Calculated properties

At the r²SCAN level, a Ga atom (with a share of the trapped electrons; neighbours O at 1.87, 1.99 and 2.07 Å; nearest metal In at 2.62 Å; 1.78 Å from the defect) at an O vacancy holding one H (charge -1; as H on metal; the missing O was bonded to 2 In and 1 Ga; nearest metals In at 1.6 Å, Ga at 1.8 Å, In at 2.5 Å, Ga at 3.1 Å and Ga at 3.3 Å) in a-In-Ga-O (cation ratio In:Ga = 1:2) (remark: not checked against measurements; a learned potential made the glass; metals trap two of the electrons, and in HSE06 such forms are almost never as stable as charge +1; without the cell's charged background, about 0.2 eV higher per unit of positive charge; with the core hole its sign may differ) shows an initial-state Ga 1s core-level binding energy shift relative to the Ga average in the defect-free film of 0.22 eV and a defect-induced initial-state shift in the Ga 1s binding energy of the same atom of -0.10 eV. According to r²SCAN, a Ga atom (bonded to 4 O; 3.97 Å from the defect) at interstitial H (charge -1; as a hydroxyl; nearest metals Zn at 2.3 Å, Zn at 2.5 Å, Zn at 2.6 Å, Zn at 2.6 Å and Ga at 2.8 Å) in amorphous Ga-Zn oxide (Ga:Zn = 1:1) (remark: not checked against measurements; a learned potential made the glass; metals trap two of the electrons; without the cell's charged background, about 0.2 eV higher per unit of positive charge; with the core hole its sign may differ) has an initial-state Ga 1s core-level binding energy shift relative to the Ga average in the defect-free film of -0.31 eV and a defect-induced initial-state shift in the Ga 1s binding energy of the same atom of 0.03 eV. According to r²SCAN, a Ga atom (bonded to 4 O; to 5 O without the defect; 3.90 Å from the defect) at interstitial H (charge -1; as H on metal; nearest metals Ga at 1.6 Å, Zn at 2.1 Å, Ga at 2.3 Å, Ga at 2.9 Å and Ga at 3.1 Å) in a-Ga-Zn-O (cation ratio Ga:Zn = 2:1) (remark: not checked against measurements; a learned potential made the glass; usually not the lowest form at this charge; includes a lasting rearrangement of the glass; without the cell's charged background, about 0.2 eV higher per unit of positive charge; with the core hole its sign may differ) has an initial-state Ga 1s core-level binding energy shift relative to the Ga average in the defect-free film of -0.28 eV and a defect-induced initial-state shift in the Ga 1s binding energy of the same atom of 0.01 eV. According to r²SCAN, a Ga atom (bonded to 5 O; to 6 O without the defect; 1.99 Å from the defect) at an O vacancy (charge 0; the missing O was bonded to 1 In and 3 Ga; nearest metals Ga at 1.5 Å, Ga at 2.0 Å, Ga at 2.4 Å, In at 2.5 Å and Ga at 3.2 Å) in amorphous phase of In-Ga-Zn-O with 1:4:1 cation stoichiometry (remark: not checked against measurements; a learned potential made the glass; with the core hole its sign may differ) has an initial-state Ga 1s core-level binding energy shift relative to the Ga average in the defect-free film of -0.24 eV and a defect-induced initial-state shift in the Ga 1s binding energy of the same atom of 0.30 eV. At the r²SCAN level, a Ga atom (bonded to 4 O; 3.28 Å from the defect) at interstitial H (charge +1; as a hydroxyl; nearest metals In at 2.5 Å, In at 2.6 Å, In at 2.8 Å, In at 2.9 Å and Ga at 3.1 Å) in amorphous phase of In-Ga-Zn-O with 2:3:1 cation stoichiometry (remark: not checked against measurements; a learned potential made the glass; without the cell's charged background, about 0.2 eV higher per unit of positive charge; with the core hole its sign may differ) shows an initial-state Ga 1s core-level binding energy shift relative to the Ga average in the defect-free film of 0.38 eV and a defect-induced initial-state shift in the Ga 1s binding energy of the same atom of 0.07 eV. At the r²SCAN level, a Ga atom (bonded to 4 O; 3.55 Å from the defect) at an O vacancy holding two H (charge +2; as one H on metal and a hydroxyl; the missing O was bonded to 1 In and 2 Ga; nearest metals Ga at 1.8 Å, Ga at 1.9 Å, In at 2.3 Å, Ga at 3.1 Å and Ga at 3.3 Å) in a-In-Ga-O (cation ratio In:Ga = 1:5) (remark: not checked against measurements; a learned potential made the glass; without the cell's charged background, about 0.2 eV higher per unit of positive charge; with the core hole its sign may differ) shows an initial-state Ga 1s core-level binding energy shift relative to the Ga average in the defect-free film of 0.43 eV and a defect-induced initial-state shift in the Ga 1s binding energy of the same atom of 0.23 eV. At the r²SCAN level, a Ga atom (bonded to 4 O; 3.76 Å from the defect) at an O vacancy holding one H (charge -1; as H on metal; the missing O was bonded to 3 Ga; nearest metals Ga at 1.8 Å, Ga at 1.8 Å, Ga at 1.9 Å, Zn at 3.6 Å and Ga at 3.6 Å) in a-Ga-Zn-O (cation ratio Ga:Zn = 5:1) (remark: not checked against measurements; a learned potential made the glass; metals trap two of the electrons; without the cell's charged background, about 0.2 eV higher per unit of positive charge; with the core hole its sign may differ) shows an initial-state Ga 1s core-level binding energy shift relative to the Ga average in the defect-free film of -0.01 eV and a defect-induced initial-state shift in the Ga 1s binding energy of the same atom of 0.14 eV. According to r²SCAN, a Ga atom (neighbours O at 1.85, 1.87 and 1.88 Å; H at 1.65 Å; nearest metal Zn at 2.97 Å; 1.65 Å from the defect) at an O vacancy holding two H (charge +2; as one H on metal and a hydroxyl; the missing O was bonded to 1 Ga and 3 Zn; nearest metals Ga at 1.7 Å, Zn at 2.1 Å, Zn at 2.3 Å, Zn at 2.9 Å and Ga at 3.4 Å) in amorphous Ga-Zn oxide (Ga:Zn = 1:2) (remark: not checked against measurements; a learned potential made the glass; without the cell's charged background, about 0.2 eV higher per unit of positive charge; with the core hole its sign may differ) has an initial-state Ga 1s core-level binding energy shift relative to the Ga average in the defect-free film of 0.87 eV and a defect-induced initial-state shift in the Ga 1s binding energy of the same atom of 0.53 eV.